At the DFT (PBEsol) level, Al substituting for Ga (AlGa) (site 3 of 3) in Ca2Cu3ZnGa4 [P-4m2, no. 115] (1 in every 16 substituted) shows a ΔE_sub of 0.3 eV.